Simulation summary

Crystal  Space group  Theory  Result
SrRh2P4  No. 139  DFT-r2SCAN  mean atoms-in-molecules (AIM) charge on Sr 1.48 e; mean atoms-in-molecules (AIM) charge on Rh -0.30 e; mean atoms-in-molecules (AIM) charge on P -0.22 e
Sr2Mg3Si4  C2/m  DFT-r2SCAN  ε_2 at 3 eV excluding the intraband (Drude) term 17; ε_2 at 5 eV excluding the intraband (Drude) term 7.0